Simulation summary

We ran B3LYP-D4/C-PCM on the first activated complex formed when an aqueous OH⁻ ion breaks the indium–arsenic bond of the InAs model compound In(OH)2(H2O)-AsH2 (4 further explicit waters, etchant at 1 mol/L, hydrolysis; at this point: In-As breaks) and found that its length of the In–As bond to the leaving group is 3.785 Å and its magnitude of the imaginary frequency ν‡ is 33 cm^-1.